First-principles data

When BiSn₂In₃ [No. 11] is calculated with r²SCAN, the g(EF) is 0.45 per eV per atom.
We ran r²SCAN on PdRh₄La₂Ge₃ [No. 115] and found that its g(EF) is 0.45 per eV per atom.
We ran r²SCAN on Ga₄Au₃Ca₂Ge [No. 115] and found that its g(EF) is 0.36 per eV per atom.
We ran r²SCAN on PtPd₃Mg₂ [No. 65] and found that its g(EF) is 0.42 per eV per atom.
We ran r²SCAN on Ga₃Pt₂Ba [No. 63] and found that its g(EF) is 0.37 per eV per atom.
We ran r²SCAN on Rh₈LaSr₃ [No. 160] and found that its g(EF) is 0.99 per eV per atom.
We ran r²SCAN on In₂Au₅ [No. 12] and found that its g(EF) is 0.29 per eV per atom.
When Mn4ZnInN2 [P-6m2] is calculated with r²SCAN, the g(EF) is 0.32 per eV per atom.
When InNi₂Lu₂ [No. 65] is calculated with r²SCAN, the g(EF) is 0.49 per eV per atom.
When V2Ni2Ga [Cmmm] is calculated with r²SCAN, the g(EF) is 0.64 per eV per atom.
We ran r²SCAN on VCrSe₃ [No. 148] and found that its g(EF) is 0.17 per eV per atom.
We ran r²SCAN on Ir₆CaGe₃Si [No. 187] and found that its g(EF) is 0.31 per eV per atom.
We ran r²SCAN on Zn₂RhHf₃ [No. 123] and found that its g(EF) is 0.39 per eV per atom.
When CuRu₂La₄ [No. 8] is calculated with r²SCAN, the g(EF) is 0.66 per eV per atom.
We ran r²SCAN on Ba5SrMg6 [Immm] and found that its g(EF) is 0.80 per eV per atom.
We ran r²SCAN on RhNiY₂B₂N₂ [No. 115] and found that its g(EF) is 0.32 per eV per atom.
When SnCuPt₂ [No. 139] is calculated with r²SCAN, the g(EF) is 0.25 per eV per atom.
We ran r²SCAN on Ga₅Ag₂Ba [No. 71] and found that its g(EF) is 0.34 per eV per atom.
We ran r2SCAN+rVV10 on Bi2SbAs [R3m] and found that its g(EF) is 0.16 per eV per atom.
We ran r²SCAN on BiPd₃Se [No. 74] and found that its g(EF) is 0.51 per eV per atom.
We ran r2SCAN+rVV10 on BiY₂Sb [No. 141] and found that its g(EF) is 0.11 per eV per atom.
When Y6ZnTe3Se2 [C2/m] is calculated with r2SCAN+rVV10, the g(EF) is 0.35 per eV per atom.
When AlGa₂Hf [No. 119] is calculated with r²SCAN, the g(EF) is 0.25 per eV per atom.
When NiTa₂S₆ [No. 12] is calculated with r2SCAN+rVV10, the g(EF) is 0.13 per eV per atom.